{"formula": "ZrSc4Ag", "sg": "P4/mmm", "xc": "PBEsol+SOC", "density of states within about 0.2 eV of the Fermi level [states/eV per atom]": 1.518}
{"formula": "HgFe2Y3", "sg": "P4/mmm", "xc": "HSE", "remark": "not the ground state", "density of states within about 0.2 eV of the Fermi level [states/eV per atom]": 0.419, "spin polarisation near the Fermi level [%]": 16.47, "largest spin moment on one atom [μB]": 3.430}
{"formula": "SnIrCa", "sg": "P4/nmm", "case": "P = 6 GPa", "xc": "MS-B86bl", "density of states within about 0.2 eV of the Fermi level [states/eV per atom]": 0.459}
{"formula": "Al3Co", "sg": "Cmcm", "xc": "DFT-LDA", "density of states within about 0.2 eV of the Fermi level [states/eV per atom]": 0.441}
{"formula": "HfCoZn", "sg": "Cmcm", "xc": "HSE", "density of states within about 0.2 eV of the Fermi level [states/eV per atom]": 0.355, "shear modulus (Hill average) [GPa]": 76.52, "Young's modulus (Hill average) [GPa]": 197.2, "Poisson's ratio (Hill average)": 0.289, "longitudinal speed of sound in a polycrystal [km/s]": 4.793, "transverse speed of sound in a polycrystal [km/s]": 2.612}
{"formula": "Ru2VZr", "sg": "P4/mmm", "case": "using the ZrTaRu2 cell parameters", "xc": "GGA-PBEsol", "density of states within about 0.2 eV of the Fermi level [states/eV per atom]": 1.252, "mean Fermi velocity [10⁵ m/s]": 2.008, "spin polarisation near the Fermi level [%]": 11.92, "largest spin moment on one atom [μB]": 0.261}
{"formula": "Ti2Hf2CN3", "sg": "P-3m1", "case": "using the Hf2Zr2CN3 cell parameters", "xc": "HSE03", "density of states within about 0.2 eV of the Fermi level [states/eV per atom]": 0.267}
{"formula": "CuTiB", "sg": "Cmcm", "case": "-2.25% biaxial strain in (001), no Poisson relaxation", "xc": "r²SCAN+D3(BJ)", "density of states within about 0.2 eV of the Fermi level [states/eV per atom]": 0.313, "energy relative to the unstrained cell [meV/atom]": 16.80, "mean in-plane stress, positive in tension [GPa]": -11.89}
{"formula": "FeMn2", "sg": "C2/c", "xc": "r²SCAN", "density of states within about 0.2 eV of the Fermi level [states/eV per atom]": 1.004, "shear modulus (Hill average) [GPa]": 160.6, "Young's modulus (Hill average) [GPa]": 411.7, "Poisson's ratio (Hill average)": 0.282, "longitudinal speed of sound in a polycrystal [km/s]": 7.673, "transverse speed of sound in a polycrystal [km/s]": 4.228}
{"formula": "TaRu3", "sg": "I4/mmm", "case": "on the lattice of WRu3", "xc": "r²SCAN", "density of states within about 0.2 eV of the Fermi level [states/eV per atom]": 0.936, "mean Fermi velocity [10⁵ m/s]": 4.882, "Drude plasma energy (mean over directions) [eV]": 7.175, "Drude plasma energy (in the basal plane) [eV]": 7.173, "Drude plasma energy (along c) [eV]": 7.181, "resistivity times mean free path, ρλ (mean over directions) [10⁻¹⁶ Ω m²]": 5.694}
{"formula": "Co2NiSiGe", "sg": "P-6m2", "xc": "MS-B86bl", "density of states within about 0.2 eV of the Fermi level [states/eV per atom]": 0.866}
{"formula": "Al4Cu3Ru", "sg": "P4/mmm", "xc": "vdW-DF-cx", "density of states within about 0.2 eV of the Fermi level [states/eV per atom]": 0.258}
{"formula": "Mo2Si", "sg": "I4/mcm", "case": "[100], [001] shear strain component = +3.6%", "xc": "mBEEF", "density of states within about 0.2 eV of the Fermi level [states/eV per atom]": 0.738, "energy relative to the unstrained cell [meV/atom]": 8.557, "shear stress [GPa]": 5.333}
{"formula": "Rh4MnTa3", "sg": "I4/mmm", "xc": "r²SCAN+rVV10", "density of states within about 0.2 eV of the Fermi level [states/eV per atom]": 0.689, "spin polarisation near the Fermi level [%]": -9.85, "largest spin moment on one atom [μB]": 3.707}
{"formula": "ZnLaNi2As2", "sg": "P-3m1", "xc": "MS0", "density of states within about 0.2 eV of the Fermi level [states/eV per atom]": 0.545}
{"formula": "RuTaC", "sg": "P-62m", "case": "using the ZrRuC cell parameters", "xc": "GGA-PBEsol", "density of states within about 0.2 eV of the Fermi level [states/eV per atom]": 0.576}